Calculated properties

Within r²SCAN+rVV10, the band of the Al-O stretch of O bonded to two Al and Hf (mixed with the skeletal bend at Al bonded to six O; one mode per cell) at the reacting site after the step HfCl4 → HfCl3* + Cl* on bare α-Al2O3(0001) (1.4 nm² cell) (remark: the product may have lower forms) is found to have a mean bond length ⟨r⟩ of the stretching bonds of 1.784 angstrom and a longitudinal Cartesian force constant between the bonded atoms of 12.7 eV/Å².
The band of the Si-O stretch of OH bonded to Si (the higher in wavenumber of 2 such; one mode per cell) on α-quartz SiO2(0001) with 9.7 geminal silanols per nm² (cell covering 1.4 square nanometres) was studied in DFT (PBEsol), where its mean bond length ⟨r⟩ of the stretching bonds equals 1.628 angstrom.
The band of the antisymmetric C-H stretch of CH3 bonded to N (the lower in wavenumber of 2 such; 4 modes per cell) at the reacting site after the step Hf(NMe2)4 → Hf(NMe2)3* + NMe2* on clean Ru(0001) surface (cell covering 1.0 square nanometres) was studied in DFT (PBEsol) (remark: the product may have lower forms), where its mean bond length ⟨r⟩ of the stretching bonds equals 1.114 angstrom.
Within r²SCAN+rVV10, the band of the Si-N stretch of NH2 bonded to Si (mixed with the motion of the slab's own bonds; 2 modes per cell) at the reacting site before the step N-H* + SiMe3(NMe2) → N-SiMe2(NMe2)* + CH4 on β-Si3N4(0001) with 6.0 NH2 and 6.0 NH per nm² (1.5 nm² cell) is found to have a mean bond length ⟨r⟩ of the stretching bonds of 1.728 angstrom, a longitudinal Cartesian force constant between the bonded atoms of 20.2 eV/Å² and a portion of the band attributable to the stated motion of 69 %.
Within DFT (PBEsol), the band of the antisymmetric Si-H stretch of SiH2 bonded to C and Si (one mode per cell) at the reacting site before the step SiH2CH3* → SiH* + CH4(g) (at two bonded surface atoms (Si-SiH2CH3 and Si-H)) on Si(110) surface with all other sites capped by H (cell covering 1.3 square nanometres) is found to have a mean bond length ⟨r⟩ of the stretching bonds of 1.501 angstrom.
Within r²SCAN+rVV10, the band of the antisymmetric N-H stretch of hydrogen-bonded NH2 bonded to Al (one mode per cell) at the reacting site after the step N-H* + Hf(NMe2)4 → N-Hf(NMe2)3* + HNMe2 on AlN(10-10) passivated with one NH2 group on every outermost Al and one H atom on every outermost N (cell covering 0.9 square nanometres) (remark: the product may have lower forms) is found to have a mean bond length ⟨r⟩ of the stretching bonds of 1.014 angstrom.
Within r²SCAN+rVV10, the band of the Ge-H stretch of GeH bonded to three Ge (one mode per cell) at the reacting site before the step Ge-H* + SiMe3(NMe2) → Ge-NMe2* + SiHMe3 on (2×1)-reconstructed Ge(100) surface with each dimer atom capped by a single H (cell covering 1.3 square nanometres) is found to have a mean bond length ⟨r⟩ of the stretching bonds of 1.541 angstrom and a longitudinal Cartesian force constant between the bonded atoms of 15.0 eV/Å².
Within rev-vdW-DF2, the band of the Si-O stretch of O bonded to two Hf and Si (mixed with the skeletal bend at Si bonded to three C and O; one mode per cell) at the reacting site after the step O-H* + SiMe3(NMe2) → O-SiMe3* + HNMe2 on HfO2(-111) (monoclinic, hydroxylated, terminal OH 2.3/nm², bridging OH 2.3/nm²) (cell covering 1.3 square nanometres) (remark: the product may have lower forms) is found to have a mean bond length ⟨r⟩ of the stretching bonds of 1.677 angstrom.